Computed values

Formula  Symmetry  Case  Functional  Result
orthorhombic TiNb  Cmmm  -  r2SCAN  E_form 0.10 eV atom⁻¹
monoclinic AgAuGa2Se4  P2/m  -  r2SCAN  crystal density 5.082 g/cm3; average nearest-neighbor distance 2.437 angstrom; a-axis lattice constant 6.250 angstrom; cell length b 6.340 angstrom; length of lattice vector c 6.274 angstrom; interaxial angle β in the conventional cell 92.52 deg
orthorhombic TaTiMo2P4  Amm2  -  HSE06  E_form -0.94 eV atom⁻¹
orthorhombic IrGaS  Pmn2_1  -  MACE-MPA-0 (machine-learned potential)  compression modulus 95 GPa
HfGeSi2O8  Immm  -  LDA  E_form -2.86 eV atom⁻¹
cubic LiHfIrSi  F-43m  -  r2SCAN  a-axis lattice constant 6.141 angstrom; crystal density 11.63 g/cm3; average nearest-neighbor distance 2.659 angstrom
tetragonal Sc2HfCu  P4/mmm  -  BEEF-vdW  lowest zone-center optical phonon frequency (negative if imaginary) 103.1 cm-1
CaAl2Te4  I422  on the lattice of SrAl2Te4  HSE06  calculated energy band gap 2.10 eV